- Cu2La2O5 in Pbam, No. 55, (010)-oriented surface, film thickness 15.6 Å: DFT-LDA (remark: doubtful: it includes the strain energy of another functional's geometry) surface energy 0.86 J/m2
- In4RhIr3 in I4/mmm, No. 139, (100)-oriented surface, film thickness 4.6 Å: r2SCAN meta-GGA surface energy 1.37 J/m2